Computed values

| compound | space group | system | method | remark | result |
|---|---|---|---|---|---|
| NiCuAl2 | P4/mmm | -3% biaxial strain in the (110) plane | MACE-MPA-0 (machine-learned potential) | - | energy relative to the unstrained structure 21.34 meV/atom; mean in-plane stress (negative in compression) -9.772 GPa |
| ordered In₀.₇₅Ga₀.₂₅P | Cm | +0.75% biaxial strain in the (001) plane | PET-OMat-S (machine-learned potential) | - | energy relative to the unstrained structure 1.003 meV/atom; mean in-plane stress (negative in compression) 0.837 GPa |
| SnPbCs₂Br₆ | P4/mmm | +1.2% uniaxial strain along [100] | DFT-PBE | - | energy relative to the unstrained structure 0.693 meV/atom; uniaxial stress (tension positive) 0.462 GPa |
| Ti₂ZrBa₃O₉ | P4mm | +1.5% biaxial strain in the (001) plane | rigid-ion Morse (force field) | doubtful | energy relative to the unstrained structure 5.348 meV/atom; mean in-plane stress (negative in compression) 4.089 GPa |
| GeSi₂O₆ | C2 | +4.5% shear strain between [010] and [100] | DFT-PBEsol | - | energy relative to the unstrained structure 2.162 meV/atom; shear stress τ 1.181 GPa |
| ordered Cd₁.₅Zn₁.₅CTe | Cmm2 | +2.4% biaxial strain in the (001) plane | DFT-PBE | - | energy relative to the unstrained structure 7.748 meV/atom; mean in-plane stress (negative in compression) 2.417 GPa |
| Sn₂NiAg₅ | Pmm2 | +2% uniaxial strain along [100], other dimensions held | PET-OMat-S (machine-learned potential) | - | energy relative to the unstrained structure 2.586 meV/atom; uniaxial stress (tension positive) 2.195 GPa |
| MoVTaO₈ | Cm | -1.5% biaxial strain in the (010) plane | DFT-PBEsol | - | energy relative to the unstrained structure 6.922 meV/atom; mean in-plane stress (negative in compression) -5.291 GPa |